Calculated properties

rhombohedral CsSbP2O8 (space group R-3) by r2SCAN meta-GGA -> calculated electronic band gap 4.1 eV